cubic GaAs, V_Ga-S_As complex, charge 0, spin 1, about Cs symmetry, nucleus: S with 3 Ga at 2.37 Å, part of the defect, 4.01 Å from the atom with the most spin / HSE06 (remark: the ground state is unsure; the isotropic part lacks core polarization) / ³³S principal hyperfine coupling constant of smallest magnitude: -0.40 MHz / ³³S A-tensor eigenvalue with the middle absolute value: -0.66 MHz / largest-magnitude principal value of the ³³S hyperfine tensor: -1.07 MHz